| formula | space group | functional | result |
|---|---|---|---|
| Sc5TiAl4 | P4/mmm | r²SCAN | largest magnetic moment from the spin density integrated over an atomic sphere 1.24 μ_B |
| LaPdAs | P-6m2 | r²SCAN | cell volume per atom 23 A^3/atom |